First-principles data

compound, symmetry, case, functional, remark, result
clean ruthenium (0001) surface, -, "reaction Ru(chd)(CO)3 → Ru(chd)(CO)2* + CO* (Ru(chd)(CO)3 = tricarbonyl(1,3-cyclohexadiene)ruthenium) at a full inhibitor layer of acetic acid (bound by AcOH → C2H3O2* + ½ H2; 7.6 per nm²), 1.57 nm² supercell, gas pressure 10 Pa", transition-state theory on optB88-vdW//r2SCAN+rVV10, "not checked against measurements; a surface atom is drawn up, over an unknown barrier; from a constrained structure, not a true saddle; the final products' energy is unknown; the inhibitors move aside, over an unknown barrier; the top may be a constrained point on the way into the layer; with estimated vibrations", "log10 of the net rate per site in s⁻¹ at 150 °C, ignoring competing reactions -42.8; log10 of the net rate per site in s⁻¹ at 250 °C, ignoring competing reactions -35.4; log10 of the net rate per site in s⁻¹ at 350 °C, ignoring competing reactions -30.3"
gas-phase reaction ScBr3 + HI → ScBr2I + HBr, -, -, ωB97M-V//ωB97X-D3(BJ), this method missed its lab check on transition metals' reaction enthalpies, ΔrH(298 K) 13.6 kJ/mol; Gibbs free energy of reaction at 100 °C and 1 bar 10.7 kJ/mol; Gibbs free energy of reaction at 200 °C and 1 bar 10.0 kJ/mol; Gibbs free energy of reaction at 300 °C and 1 bar 9.3 kJ/mol; Gibbs free energy of reaction at 400 °C and 1 bar 8.6 kJ/mol
gas-phase ion-pair formation e⁻ + Al(iBu)2 → Al(iBu)⁺ + iBu⁻ + e⁻, -, -, CCSD(T)//ωB97X-D3(BJ), not checked against measurements, thermochemical threshold at 0 K 8.97 eV
S_W substitutional impurity in unsupported Janus monolayer WSSe with 2H structure, -, -, HSE, -, "stable charge state at midgap Fermi level 0.00 e; most positive stable charge state 1 e; stable charge state, min. -1 e"
amorphous In-Ga-Zn oxide (In:Ga:Zn = 2:2:1), -, "In atom (bonded to 6 O at 2.10 to 2.31 Å), defect-free, quenched sample 4", LAK on r2SCAN geometries, "such values missed their lab check, which had only other elements; a learned potential made the glass", C_Q (e²qQ/h) of ¹¹⁵In 146 MHz
initially clean Ir(111) after adsorption of 11.8 Br atoms per nm², -, "reaction Br(g) → Br(surface), 0.76 nm² surface cell", RPBE//r2SCAN+rVV10, "r2SCAN+rVV10 missed its lab check; a rebuilt layer, which a real surface needn't reach", mean ΔE_rxn from zero up to this coverage -1.70 eV
the reaction Al(CH3CH(CH2)CH3)2I* → Al(CH3CH(CH2)CH3)I* + CH3CH(CH2)CH3* on Al-terminated Al3Ti(110), -, -, optB88-vdW//rev-vdW-DF2, this method puts whole depositions too far uphill, reaction energy with each species adsorbed separately -0.30 eV
"freestanding (110)-oriented Hf0.5Zr0.5O2 thin film 8 cation layers thick, cut from the ferroelectric orthorhombic Pca2_1 phase", -, "polar axis along c, alternating Hf/Zr layers, 3 extra O per 37 Å² on each face, bound as peroxide", r2SCAN+rVV10, not checked against measurements, bulk-referenced out-of-plane strain between cation planes 7 and 8 (labeled from the higher-vacuum-level side) 4.4 %
the reaction CHC* → CH* + C* on Al/Sc-terminated Al3Sc(111) precovered with 13.8 Al per nm², -, 1.16 nm² cell, RPBE//rev-vdW-DF2, "the barrier may be too high, as the path starts above the reactants' lowest state", "intrinsic activation energy of the surface step, from the adsorbed reactant 1.00 eV; reverse activation energy relative to the separately adsorbed products 1.75 eV; difference in gas-referenced transition-state energy between the covered and clean surfaces (covered − clean) -0.24 eV"
HfSi, Pnma, off-center N_Si, r²SCAN, not checked against measurements, "formation energy above that of the most favorable N site, at the Hf-rich extreme where the formation energy of a native defect falls to zero 0.00 eV; formation energy above that of the most favorable N site, at the Si-rich extreme where the formation energy of a native defect falls to zero 1.58 eV; formation energy relative to the most stable N site, at the midpoint of the chemical potential range 0.00 eV"
"In-Ga-Zn oxide (amorphous, 2:1:1 metal atomic ratio)", -, "Ga atom (with a share of the trapped electrons; neighbours O at 1.85, 1.87 and 1.90 Å; nearest metal In at 2.80 Å; 1.52 Å from the defect) at an O vacancy holding one H (charge -1; as H on metal; the missing O was bonded to 2 In and 1 Ga; nearest metals Ga at 1.5 Å, In at 1.7 Å, In at 2.3 Å, Ga at 3.8 Å and In at 3.9 Å)", HSE06 on r2SCAN geometries, "such values missed their lab check; a learned potential made the glass; metals trap two of the electrons, and in HSE06 such forms are almost never as stable as charge +1", ⁷¹Ga C_Q -8.8 MHz; EFG asymmetry parameter η 0.76
pair of neutral H and Fe atoms in vacuum, -, "lowest potential curve found, separated-atom asymptote set to zero", scalar-relativistic ωB97M-V, not checked against measurements, interaction energy at a separation of 1.2 Å -0.846 eV; interaction energy at a separation of 1.3 Å -1.557 eV
gaseous Fe(NO), -, name: nitrosyliron, ωB97M-V//ωB97X-D3(BJ), spin-contaminated, proportion of Fe 4s character in the extra electron's orbital in the optimised anion structure 71 %; proportion of Fe 3d character in the extra electron's orbital in the optimised anion structure 23 %; residual weight of the relaxed anion's extra-electron orbital after projecting out the occupied free-atom shells 5 %; rms radius of the anion orbital holding the extra electron after geometry relaxation 1.9 Å
clean copper (111) surface, -, "reaction [C6H6N]* + Hf(OiPr)4 → OiPr* + [C6H6N]Hf(OiPr)3 (Hf(OiPr)4 = tetraisopropoxohafnium) at a full inhibitor layer of aniline (bound by aniline → C6H6N* + ½ H2; 5.4 per nm²), less one molecule per cell,, 1.48 nm² supercell, gas pressure 10 Pa", transition-state theory on rev-vdW-DF2//r2SCAN+rVV10, "not checked against measurements; a surface atom is drawn up, over an unknown barrier; an inhibitor lifts off the surface, over an unknown barrier; from a constrained structure, not a true saddle; the final products' energy is unknown; with estimated vibrations", "log10 of the net rate per site in s⁻¹ at 150 °C, ignoring competing reactions -28.6; log10 of the net rate per site in s⁻¹ at 250 °C, ignoring competing reactions -23.9; log10 of the net rate per site in s⁻¹ at 350 °C, ignoring competing reactions -20.7"
an isolated pair of neutral As and Au atoms, -, "lowest electronic state found, positive if the Au end is positive", scalar-relativistic r2SCAN, -, dipole moment function μ(R) at R = 1.4 Å 0.40 D; dipole moment function μ(R) at R = 1.5 Å 0.70 D; dipole moment function μ(R) at R = 1.6 Å 0.91 D; dipole moment function μ(R) at R = 1.8 Å 1.15 D; dipole moment function μ(R) at R = 2 Å 1.15 D; dipole moment function μ(R) at R = 2.2 Å 0.97 D
B4HfIr3, P63/m, r2SCAN-relaxed structure, r2SCAN + spin-orbit coupling, -, ballistic conductance per unit area across the (0001) plane 0.490 ×10¹⁵ S/m²; ballistic conductance per unit area across the (10-10) plane 0.266 ×10¹⁵ S/m²; ballistic conductance per unit area across the (11-20) plane 0.264 ×10¹⁵ S/m²; ballistic conductance per unit area across the (10-11) plane 0.453 ×10¹⁵ S/m²
reaction SiN(CH3)2* + H* → HN(CH3)2* + Si* on Si/Ti-terminated C54-TiSi2(131) (axes a < b < c), -, -, r2SCAN+rVV10//rev-vdW-DF2, not checked against measurements, reaction energy with each species adsorbed separately -0.22 eV
amorphous In-Ga-Zn oxide (In:Ga:Zn = 3:2:1), -, "In atom (bonded to 5 O; to 6 O without the defect; 3.69 Å from the defect) at interstitial H (charge -1; as a hydroxyl; nearest metals Zn at 2.6 Å, Ga at 2.6 Å, In at 2.8 Å, Ga at 2.9 Å and Zn at 3.3 Å)", HSE06 on r2SCAN geometries, "such values missed their lab check, which had only other elements; a learned potential made the glass; metals trap two of the electrons, and in HSE06 such forms are almost never as stable as charge +1; includes a lasting rearrangement of the glass", C_Q (e²qQ/h) of ¹¹⁵In 357 MHz
clean (100)-oriented TiN surface, -, "reaction MoOF4 → MoOF3* + F*, 1.16 nm² supercell", rev-vdW-DF2//r2SCAN+rVV10, not checked against measurements, "final-state energy with products adsorbed, relative to reactants at infinite separation -4.56 eV"
wurtzite-structure GaN with 50% of its cation sites occupied by Sc, -, "(0001) film, +1% epitaxial strain, one Ga24Sc24N48 SQS supercell", r²SCAN, not checked against measurements, longitudinal acoustic velocity along c (open circuit) 6.54 km s⁻¹
reaction Ni(acac)2(g) + 2 SiH3CH3(g) → NiSi2(s) + 2 CH3C(O)CHCCH2(g) + 2 HCHO(g) + 5 H2(g), -, acac: acetylacetonate, r2SCAN+rVV10//rev-vdW-DF2, "this method missed its lab check, putting depositions too far uphill", ΔE_elec of reaction 7.09 eV; reaction Gibbs energy at 200 °C with all gaseous species at partial pressures of 1 bar 2.23 eV; reaction Gibbs energy at 300 °C with all gaseous species at partial pressures of 1 bar 1.39 eV; reaction Gibbs energy at 400 °C with all gaseous species at partial pressures of 1 bar 0.54 eV
(101)-oriented α-cristobalite SiO2 with a single-silanol surface concentration of 4.9 × 10¹⁴ cm⁻², -, "Br atom (bonded to Al) of intact adsorbed AlBr3, surface concentration Γ = 0.61 nm⁻²", r2SCAN on r2SCAN+rVV10 geometries, -, Bader atomic charge q(Br) in the electronic ground state -0.77 e; Bader charge of Br with the core hole (hole charge included) 0.06 e; adsorbate Bader electron gain in the core-hole state (overstates charge transfer) 0.06
"Mo_Si in ZrSi2(021) (Si termination, depth 5.6 Å)", -, "axes c < a < b, Mo relaxes off the site", BEEF-vdW on rescaled rev-vdW-DF2 geometries, the same calculation in rev-vdW-DF2 missed its lab check on pure metals, energy to replace one silicon atom with molybdenum using the elemental solids as reservoirs 1.95 eV
"gaseous 2,4-dimethyl-1,3-pentadiene (Hdmpd)", -, "C atom (bonded to 3 H and C; the higher in binding energy of 2 such), single molecule in vacuum", r2SCAN+rVV10, -, C-H bond distance 1.09 Å; d(C–C) 1.50 Å